Compound  Space group  System  Functional  Remark  Isotropic ⁷³Ge hyperfine coupling a [MHz]  Axial ⁷³Ge hyperfine coupling b (A∥ = a + 2b) [MHz]
Ge-I  -  mercury substitutional, at the measured lattice, charge 0, spin 1, about C3v symmetry, nucleus: Ge with 3 Ge at 2.42 to 2.44 Å and 1 Hg at 2.57 Å, 2.57 Å from the atom with the most spin, mean of 3 alike  DD-PBE0 on HSE06 geometries  the ground state is unsure; probably depends on the cell's size; sensitive to the k-mesh; the isotropic part lacks core polarization  -8.96  -3.86
rutile GeO2  P42/mnm  Ir on Ge's site, charge 0, spin 1/2, about D2h symmetry, nucleus: Ge with 6 O at 1.86 to 1.92 Å, 2.92 Å from the atom with the most spin, mean of 2 alike  PBEsol on HSE06 geometries  the isotropic part lacks core polarization  3.18  -0.06
zinc-blende Si0.5Ge0.5  No. 216  mercury substituting for silicon, an ordered alloy, charge 0, spin 1, about C3v symmetry, nucleus: Ge with 3 Si at 2.36 to 2.39 Å and 1 Hg at 2.59 Å, with the most spin, mean of 3 alike  PBEsol on HSE06 geometries  the ground state is unsure; the isotropic part lacks core polarization  -8.15  -4.22